Calculated properties

gaseous Ru(Me-amd)2, name: bis(N,N'-dimethylacetamidinato)ruthenium; ωB97M-V without VV10//ωB97X-D3(BJ); dipole moment: 0.01 D
wurtzite ZnO, Mg–In defect pair (Mg_Zn–In_Zn), charge +1; r2SCAN; Bader partial charge q on one oxygen atom lying 1.2 Å from the defect center: -1.34 e; Bader partial charge q on one oxygen atom lying 2.0 Å from the defect center: -1.36 e; O Bader charge (mean of 2 atoms, 2.7 Å from defect centre): -1.26 e; Zn Bader charge (mean of 4 atoms, 2.9 Å from defect centre): 1.27 e; O Bader charge (mean of 2 atoms, 3.1 Å from defect centre): -1.36 e; Bader partial charge q on one oxygen atom lying 3.5 Å from the defect center: -1.26 e
SiI* → I* + Si* on Si-terminated IrSi(011) (b < a < c setting); harmonic transition-state theory on optB88-vdW//rev-vdW-DF2 (remark: the same calculation in rev-vdW-DF2 missed its lab check on barriers; an adsorbate has partly split); log10 of the forward rate constant in s⁻¹ at 200 °C: 11.8; log10 of the forward rate constant in s⁻¹ at 300 °C: 11.9; log10 of the forward rate constant in s⁻¹ at 400 °C: 12.0
the gas-phase reaction Mo(NtBu)2(NMe2)2 + SiH4 → Mo(NtBu)2H(NMe2) + SiH3(NMe2); ωB97M-V; magnitude of the imaginary frequency at the transition state: 226 cm⁻¹; interatomic distance between silicon and hydrogen in the transition state, for the bond that breaks: 1.684 Å; interatomic distance between molybdenum and nitrogen in the transition state, for the bond that breaks: 2.199 Å; r‡(Mo···H), forming: 1.972 Å; r‡(N···Si), forming: 1.927 Å
InGaZnO4 with an amorphous structure, O atom (bonded to 2 In, 1 Ga and 1 Zn; to 3 In, 1 Ga and 1 Zn without the defect; 2.87 Å from the defect) at an O vacancy (charge 0; the missing O was bonded to 3 In and 1 Ga; nearest metals In at 1.8 Å, In at 2.0 Å, In at 2.2 Å, Ga at 2.4 Å and Ga at 3.3 Å); HSE06 on r2SCAN geometries (remark: such values missed their lab check; a learned potential made the glass); ¹⁷O quadrupole coupling constant (C_Q): 1.21 MHz
bare W(110), reaction Hf(NEtMe)4 → C12H31HfN4* + H* (by C-H scission; Hf(NEtMe)4 = tetrakis(ethylmethylamido)hafnium) at a full inhibitor layer of ethanol (bound by EtOH → C2H5O* + ½ H2; 6.7 per nm²), 1.48 nm² cell; optB88-vdW//r2SCAN+rVV10 (remark: not checked against measurements; the inhibitors move aside, over an unknown barrier); adsorbed-product state energy with respect to the isolated reactants: 0.62 eV
CsCl-type LaTl (Pm-3m), r2SCAN structure; r2SCAN + Boltzmann transport with a constant mean free path (remark: not checked against measurements); orbital MR (B ⊥ I, Bλ = 100 T nm, three-axis average): 0.94 %; orbital MR (B ⊥ I, Bλ = 1000 T nm, three-axis average): 31 %; orbital Δρ∥/ρ0 averaged over three axes at Bℓ = 100 T·nm: 0.35 %; orbital Δρ∥/ρ0 averaged over three axes at Bℓ = 1000 T·nm: 8.3 %
the aqueous half-reaction [Cu(C5H7O2)(H2O)4]⁺ + e⁻ ⇌ [Cu(C5H7O2)(H2O)] + 3 H2O, ligand, in any protonation state: acetylacetonate; LC-ωPBE-D3(BJ)/SMD//B3LYP-D4 with no outer waters and a literature proton hydration energy (remark: the same calculation in ωB97M-V/SMD missed its lab check; the method's mean absolute error on like measurements is 0.44 V); standard reduction potential on the SHE scale: 0.28 V
amorphous SiO2 with a surface OH density of 4.1 nm⁻², Cl atom (in Cl3Si2; bonded to Si; one of 3 alike) of the adsorbed product of the step O-H* + (O)2Si(SiCl3)Cl* → (O)3Si(SiCl3)* + HCl (earlier: Si2Cl6 binds at O-H and loses Cl as HCl, then the grafted group loses Cl as HCl to another O-H; SiCl3 = trichlorosilyl), coverage 0.69 per nm²; r2SCAN+rVV10 (remark: one small patch, and a learned potential made the glass; the surface is metastable, as it has a lower form; the product may have lower forms); d(Cl–Si): 2.04 Å; Δz above the uppermost heavy atom of the adsorbate-free surface: 2.9 Å
amorphous In-Ga-Zn oxide (In:Ga:Zn = 5:1:6), Zn atom (bonded to 5 O at 1.96 to 2.19 Å), defect-free, quenched sample 2; r2SCAN with semicore states (remark: such values missed their lab check; a learned potential made the glass); nuclear quadrupole coupling constant C_Q of ⁶⁷Zn: -18.7 MHz
AlFI3 on the Al-terminated (110) surface of Al3Ta; r2SCAN+rVV10//rev-vdW-DF2 (remark: the same calculation in rev-vdW-DF2 missed its lab check; an adsorbate has partly split; some starts fell apart, so it may be short-lived); formation energy referenced to solid Al and gas-phase HF, HI and H2: -6.87 eV
gaseous TaHF2⁺, doublet, cation of: difluorohydridotantalum; ωB97X-D3(BJ); q_Hirshfeld(Ta): 1.25 e; q_Hirshfeld(H): -0.04 e; Hirshfeld atomic charge of each F: -0.10 e; spin population (Hirshfeld) of the tantalum atom: 0.98; spin population (Hirshfeld) of the hydrogen atom: 0.00; spin population (Hirshfeld) of each fluorine atom: 0.01
C (No. 227), interstitial Mg (Mg_i), charge +2, no free-carrier scattering, 1e20 defects/cm³; HSE06 (partly with r2SCAN force constants) + T-matrix and Boltzmann transport (remark: the same calculation in r2SCAN missed its lab check on dopants that give free carriers; from a small supercell, whose images affect the defect strongly); κ_lat(200 K): 1410 W/m-K; κ_lat(400 K): 490 W/m-K; κ_lat(600 K): 384 W/m-K
amorphous 1:1:4 indium-gallium-zinc oxide, O atom (neighbours Ga at 1.85 Å (which has 3 O), Ga at 1.85 Å (4 O), Zn at 1.99 Å (4 O); 3.13 Å from the defect) at an O vacancy (charge +1; the missing O was bonded to 1 Ga and 2 Zn; nearest metals Ga at 1.8 Å, Zn at 2.0 Å, Zn at 2.3 Å, Zn at 3.1 Å and Zn at 3.1 Å); r2SCAN (remark: not checked against measurements; a learned potential made the glass; this form is never the stable one in HSE06); ¹⁷O Fermi contact term: -42.5 MHz; smallest-magnitude principal component of the oxygen-17 hyperfine interaction: -32.1 MHz; intermediate-magnitude principal component of the oxygen-17 hyperfine interaction: -32.3 MHz; largest-magnitude ¹⁷O A-tensor principal component: -63.1 MHz
gallium arsenide (GaAs) (No. 216), (111) coherent twin boundary, a rotation twin, under 2% tensile biaxial strain in the plane, repeated every 36 Å; HSE06 on r2SCAN geometries (remark: not checked against measurements); theoretical energy gap Eg of the pristine crystal (no fault): 0.952 eV
Br-atom loss on electron ionization of gaseous SiBrI2 (products: SiI2⁺ + Br + 2 e⁻); ωB97M-V//ωB97X-D3(BJ) (remark: not checked against measurements); reaction threshold energy from thermochemistry at 0 K: 10.88 eV
polar o-ZrO2 co-doped on the cation sublattice with Mg (3.12%) and Ta (6.25%), stress-free, one quasi-random Zr29Ta2MgO64 cell; r2SCAN+rVV10 (remark: not checked against measurements); mean high-frequency relative permittivity: 5.06
surface step [Al(C2H5)2(acac)]_ads → [Al(C2H5)2]_ads + [acac]_ads on the Al/Ir-terminated (110) facet of IrAl, acac: acetylacetonate; harmonic transition-state theory on r2SCAN+rVV10//rev-vdW-DF2 (remark: the same calculation in rev-vdW-DF2 missed its lab check on barriers; a bond is so stretched that an adsorbate may be little more than its pieces; the barrier may be far too high, as the path may not begin at the reactant's lowest pose); log10 of the forward rate constant in s⁻¹ at 200 °C: 3.9; log10 of the forward rate constant in s⁻¹ at 300 °C: 5.8; log10 of the forward rate constant in s⁻¹ at 400 °C: 7.2
wurtzite AlN with Mg on an Al site paired with a vacant N site at the 180° domain wall on (10-10), the zigzag inversion boundary IDB*, charge +2, defect at (0.333, 0.667, 0) and (0.333, 0.667, -0.5) of the non-polar parent's cell, one defect per 93 Å² of wall; r2SCAN+rVV10 (remark: not checked against measurements; uncorrected for its images' field, which can attract the wall); defect–wall interaction energy, with attraction counted as positive: 0.488 eV; absolute energy difference between the two domains: 0.238 eV
amorphous 1:2:1 indium-gallium-zinc oxide, Ga atom (bonded to 4 O at 1.81 to 1.89 Å) (the 2nd highest in coupling of 3 such), defect-free, quenched sample 4; HSE06 on r2SCAN geometries (remark: such values missed their lab check; a learned potential made the glass); ⁷¹Ga quadrupole coupling constant (C_Q): -13.1 MHz
amorphous oxide of In and Zn in the atomic ratio 5:1, O atom (bonded to 3 In; 3.12 Å from the defect) at interstitial H (charge -1; as a hydroxyl; nearest metals Zn at 2.5 Å, In at 2.6 Å, In at 2.8 Å, In at 2.9 Å and In at 2.9 Å); r2SCAN (remark: such values missed their lab check; a learned potential made the glass; it may ionize in a larger cell; metals trap two of the electrons, and in HSE06 such forms are almost never as stable as charge +1; includes a lasting rearrangement of the glass); ¹⁷O quadrupole coupling constant (C_Q): 4.53 MHz; asymmetry parameter η of the electric field gradient tensor: 0.27
c-BAs, Sn dopant on a B site (Sn_B), charge +1, no free-carrier scattering, 1e20 defects/cm³; PBEsol (partly with r2SCAN force constants) + T-matrix and Boltzmann transport (remark: the same calculation in r2SCAN missed its lab check on dopants that give free carriers; from a small supercell, whose images affect the defect strongly); κL (300 K, defect mass perturbation only): 149 W/m-K; LTC at 300 K with the defect modelled solely by changes in interatomic force constants: 196 W/m-K
As substituting for Si at the coincidence interface of Si-terminated CoSi2(111) with Ti(0001), one solute atom per 0.86 nm², matched at 7:12 surface cells, rotated by 10.9°, Ti strained by -2.2% and -2.2%; r2SCAN (remark: this method missed its lab check; an idealized interface, with no sites tried inside the Ti; the partner has distorted; the fracture surfaces are metastable; the host has moments that may be an artifact; the interface was relaxed in a higher electronic state; the conductor would break within itself first); free-surface minus interface segregation energy per solute atom (Rice-Wang, negative = embrittling), with the solute on the CoSi2 fracture surface: -0.76 eV; ΔW_sep (solute on the CoSi2 fracture surface): -0.14 J/m²
substitutional H on an O site in amorphous indium zinc oxide (In/Zn = 2/1); HISS (remark: a learned potential made the glass; not checked against measurements; leaves out levels buried in the valence band; some of its traps are shallow in r2SCAN, and may ionise in a larger cell); inter-site standard deviation of the occupied defect-state Kohn-Sham eigenvalue, charge -1: 0.43 eV
an extra Cu atom in amorphous SiOCN with 11% H, charge +2, Fermi level at mid-gap, mean over cells' lowest sites; PBEsol on r2SCAN geometries (remark: not checked against measurements; the glass is a bond-switching model); solution energy with bulk copper as the reference state: 4.73 eV; solution energy relative to a free copper atom: 0.66 eV
β-Si3N4(0001) with 6.0 NH2 and 6.0 NH per nm², after replacing 0.7 NH2 per nm² by Br, reaction NH2(surface) + 1/2 Br2(g) → Br(surface) + 1/2 N2(g) + H2(g), 1.50 nm² cell; RPBE//r2SCAN+rVV10 (remark: not checked against measurements); ΔEr averaged over coverage from 0 to this value: -0.08 eV
Ti-doped t-Hf0.5Zr0.5O2 (P42/nmc, 6.25% Ti on cation sites), clamped to the polar phase's (001) plane at -1% biaxial strain, in its own lowest orientation, one quasi-random Hf15Zr15Ti2O64 cell; r2SCAN (remark: not checked against measurements; the tetragonal cell is distorted, and is tetragonal only on average); shortest lattice parameter of the pseudocubic cell: 4.980 Å; pseudocubic lattice parameter bpc, with apc ≤ bpc ≤ cpc: 5.132 Å; pseudocubic long-axis length: 5.212 Å
the gas-phase dissociative electron attachment e⁻ + SiHI → SiI⁻ + H; CCSD(T)//ωB97X-D3(BJ) (remark: not checked against measurements); reaction threshold energy from thermochemistry at 0 K: 1.52 eV
one Mo-for-Si substitution 5.3 Å deep in ZrSi2(021) with Si termination, axes c < a < b, Mo relaxes off the site; r2SCAN+rVV10 on rescaled rev-vdW-DF2 geometries (remark: the same calculation in rev-vdW-DF2 missed its lab check on pure metals); formation energy of substitutional Mo on the Si site (referenced to the elemental solids): 2.73 eV
La4Sb3 (I-43d), r2SCAN structure; r2SCAN + SOC (remark: without dispersion, so weakly bound layers or chains may lie too far apart); average Fermi velocity: 2.15 ×10⁵ m/s
aqueous species Co(C2H6O2)(H2O)4²⁺, octahedral, quartet, ligand bound by 2 alcohol OH, protonated at coordinated alcohol O ×2; ligand, in any protonation state: ethylene glycol; ωB97M-V/SMD//B3LYP-D4 with 12 explicit outer waters (remark: a structure keeps a stray imaginary mode); intrinsic atomic orbital charge summed over the explicit outer waters: 0.50 e
H adatom on fcc Ir(100), one per surface cell, 118 Å² surface cell; r2SCAN (remark: not checked against measurements); k∥-conserving fraction of electron reflection: 0.93; interband reflection fraction for electrons: 0.16